Calculated properties

r²SCAN gives In6Sn5Sr3 in Pmmn, orthorhombic an E_form of -0.35 eV/atom.
r²SCAN gives W2MoSi6 in C222 an E_form of -0.31 eV/atom.